Task: estimate the LAK on r2SCAN geometries result for an In atom (neighbours O at 2.09, 2.09, 2.14 and 2.30 Å; H at 1.84 Å; nearest metal Ga at 3.14 Å; 1.84 Å from the defect) at an O vacancy holding one H (charge -1; as H on metal; the missing O was bonded to 1 In, 2 Ga and 1 Zn; nearest metals Ga at 2.0 Å, Zn at 2.0 Å, Ga at 2.2 Å, In at 2.4 Å and Zn at 3.3 Å) in InGaZnO4 with an amorphous structure (remark: such values missed their lab check, which had only other elements; a learned potential made the glass; it may ionize in a larger cell; metals trap two of the electrons, and in HSE06 such forms are almost never as stable as charge +1).
Answer: quadrupole coupling constant C_Q of ¹¹⁵In -166 MHz and quadrupolar asymmetry parameter η_Q 0.77